Calculated properties

Task: estimate the r2SCAN meta-GGA result for SrAu$_{2}$ in Imma.
Answer: elastic constant (C11) 110 GPa, elastic constant (C12) 33.2 GPa, elastic constant (C13) 80.0 GPa, elastic constant (C22) 62.1 GPa, elastic constant (C23) 34.4 GPa and elastic constant (C33) 108 GPa

Q: What does r2SCAN+rVV10 give for C$_{8}$H$_{9}$N$_{3}$O$_{2}$S$_{2}$ in P$\bar{1}$?
A: The elastic constant (C44) is 9.1 GPa, the elastic constant (C55) is 6.3 GPa, the elastic constant (C66) is 7.3 GPa, the elastic constant (C14) is 1.6 GPa, the elastic constant (C15) is -0.9 GPa and the elastic constant (C16) is -2.8 GPa.